First-principles data

When the Ta(Hf)–Al(Hf) complex in HfZrO4 (Pc) (polar orthorhombic phase, alternating Hf/Zr (001) layers, charge state 0) is calculated with DFT (r2SCAN) (remark: such values missed their lab check), the O 1s initial-state CLS (binding-energy scale, perfect-crystal reference) of one atom at a distance of 1.0 Å from the defect centre is -0.10 eV, the O 1s initial-state CLS (binding-energy scale, perfect-crystal reference) of one atom at a distance of 1.6 Å from the defect centre is -0.04 eV, the oxygen 1s initial-state core-level shift (CLS) in binding energy with respect to the pristine crystal, for the one atom with the lower value among 2 inequivalent types 2.4 Å from the center of the defect is -0.33 eV, the initial-state ΔEB(O 1s) w.r.t. perfect crystal (one atom at r = 2.4 Å from defect center, higher-valued of 2 site types at this r) is 0.14 eV, the O 1s initial-state CLS (binding-energy scale, perfect-crystal reference) of one atom at a distance of 2.7 Å from the defect centre is -0.20 eV and the O 1s initial-state CLS (binding-energy scale, perfect-crystal reference) of one atom at a distance of 2.8 Å from the defect centre is -0.15 eV.
When the H(i)–La(Hf) complex in monoclinic HfO2 (P2_1/c) (charge state -2) is calculated with DFT (r2SCAN) (remark: such values missed their lab check), the O 1s initial-state CLS (binding-energy scale, perfect-crystal reference) of one atom at a distance of 1.9 Å from the defect centre is -0.89 eV, the O 1s initial-state CLS (binding-energy scale, perfect-crystal reference) of one atom at a distance of 2.1 Å from the defect centre is -0.76 eV, the O 1s initial-state CLS (binding-energy scale, perfect-crystal reference) of one atom at a distance of 2.7 Å from the defect centre is -0.52 eV, the oxygen 1s initial-state core-level shift (CLS) in binding energy with respect to the pristine crystal, for the one atom with the lower value among 2 inequivalent types 2.8 Å from the center of the defect is -0.65 eV, the initial-state ΔEB(O 1s) w.r.t. perfect crystal (one atom at r = 2.8 Å from defect center, higher-valued of 2 site types at this r) is -0.37 eV and the O 1s initial-state CLS (binding-energy scale, perfect-crystal reference) of one atom at a distance of 2.9 Å from the defect centre is -0.22 eV.
We ran DFT (r2SCAN) on the O(i)–Ti(Zr) complex in m-ZrO2 (charge state +2) (remark: such values missed their lab check) and found that its O 1s initial-state CLS (binding-energy scale, perfect-crystal reference) of one atom at a distance of 2.8 Å from the defect centre is 0.74 eV, its O 1s initial-state CLS (binding-energy scale, perfect-crystal reference) of one atom at a distance of 2.9 Å from the defect centre is 0.75 eV, its O 1s initial-state CLS (binding-energy scale, perfect-crystal reference) of one atom at a distance of 3.1 Å from the defect centre is 0.31 eV, its O 1s initial-state CLS (binding-energy scale, perfect-crystal reference) of one atom at a distance of 3.2 Å from the defect centre is 0.36 eV, its O 1s initial-state CLS (binding-energy scale, perfect-crystal reference) of one atom at a distance of 3.5 Å from the defect centre is 0.43 eV and its O 1s initial-state CLS (binding-energy scale, perfect-crystal reference) of one atom at a distance of 3.8 Å from the defect centre is 0.27 eV.